{"compound": "CuNiSn4", "space_group": "R-3m, No. 166", "method": "SevenNet-l3i5 (machine-learned potential)", "formation energy [eV per atom]": -0.08}
{"compound": "MgCuP", "space_group": "P4/nmm, No. 129", "method": "PET-MAD-S 1.6 (machine-learned potential)", "formation energy [eV per atom]": -0.50}
{"compound": "ordered PbCdSe0.5Te1.5", "space_group": "Pm, No. 6", "method": "r²SCAN+rVV10", "formation energy [eV per atom]": -0.47}
{"compound": "Hf4ZrTiN4", "space_group": "P2/m", "method": "HSE", "formation energy [eV per atom]": -1.49}
{"compound": "NaGeCl3", "space_group": "R3c, No. 161", "method": "PET-OMat-S (machine-learned potential)", "formation energy [eV per atom]": -1.39}
{"compound": "LiSnP", "space_group": "R-3m, No. 166", "method": "HSE", "remark": "doubtful: it includes the strain energy of another functional's geometry", "formation energy [eV per atom]": -0.36}
{"compound": "Sn3Mg3Se5Te", "space_group": "P3m1, No. 156", "method": "MACE-MPA-0 (machine-learned potential)", "formation energy [eV per atom]": -0.68}
{"compound": "IrCu3Ag2", "space_group": "P-3m1, No. 164", "method": "MACE-MPA-0 (machine-learned potential)", "formation energy [eV per atom]": 0.14}
{"compound": "PbHgSeTe", "space_group": "P-6m2", "method": "r²SCAN+rVV10", "formation energy [eV per atom]": -0.17}
{"compound": "La3Zn2", "space_group": "I4/mmm, No. 139", "method": "r²SCAN", "formation energy [eV per atom]": -0.27}
{"compound": "Rb2BiSbO4", "space_group": "C2", "method": "r²SCAN+D3(BJ)", "formation energy [eV per atom]": -1.59}
{"compound": "CsKPdCl4", "space_group": "Pmmm, No. 47", "method": "PET-MAD-S 1.6 (machine-learned potential)", "formation energy [eV per atom]": -1.64}